MgCd2ZnTe3Se (P1) by GGA-PBEsol → bulk modulus 44 GPa
ScInAlN₃ (P3m1) by PET-MAD-S 1.6 (machine-learned potential) → bulk modulus 217 GPa
Ba2HfZrO6 (P4/mmm) by GGA-PBEsol → bulk modulus 168 GPa
K₂O₆BrCl (R3m) by SevenNet-0 (machine-learned potential) → bulk modulus 13 GPa